crystal; symmetry; system; theory; median mean free path of heat carriers [nm]; median heat-carrier speed [km s⁻¹]; median heat-carrier lifetime [ps]
tetradymite (Bi14Te13S8); R-3; at 300 K; r²SCAN+rVV10; 67; 1.5; 37
Ba2CuO8P2; C2/m; at 600 K; r2SCAN; 8.4; 2.4; 3.3
Ba3Fe2O9W; P6_3mc; at 300 K; r²SCAN+U; 23; 2.5; 7.4
potassium thiotellurite (K2TeS3); P2_1/c; at 300 K; r²SCAN+rVV10; 12; 1.4; 7.0
titanium oxybromide (TiOBr); Pmmn; at 600 K; r²SCAN+U+rVV10; 6.6; 2.9; 2.7
F5GaMg; C222_1; at 300 K; r2SCAN; 37; 3.1; 11
orthorhombic samarium aluminate; -; at 600 K; r2SCAN; 15; 3.3; 5.1
Nb3S4; P6_3/m; at 300 K; r2SCAN; 41; 2.8; 15
SeSr2Te; R-3m; at 300 K; r²SCAN+rVV10; 28; 1.9; 13
AsMn2PSr; I4mm; at 300 K; r2SCAN; 16; 2.2; 7.2
manganese thiogallate (MnGa2S4); P-42m; at 600 K; r2SCAN; 51; 2.6; 17
Au2CaO16S4; C2/m; at 600 K; r2SCAN; 4.6; 2.1; 2.2
AlMgNbOs; F-43m; at 600 K; r2SCAN; 21; 2.8; 6.6
olivine-type nickel(III) phosphate; -; at 300 K; r²SCAN+U; 33; 3.5; 8.9
Mg31O32Zn; Pm-3m; at 300 K; r2SCAN; 220; 6.2; 38
Al2GeO7Sr2; P2_1; at 300 K; r2SCAN; 61; 3.2; 18